Simulation summary

Ag monomer on bare AlN(10-10) | r2SCAN+rVV10 | nearest-neighbor N distance at the lowest-energy site 2.23 Å | zad − z_top(clean) at the lowest-energy site 1.79 Å | QTAIM (Bader) charge at the minimum-energy site -0.13 e | abs(μ_spin) on the adatom (Hirshfeld, lowest site) 0.52 μ_B